First-principles data

* Mn2CoNi in Cmmm, no. 65: rev-vdW-DF2 magnetization M 0.62 Bohr magnetons per atom
* PtPdNiGa in Pmmm, no. 47: PBEsol+SOC magnetization M 0.10 Bohr magnetons per atom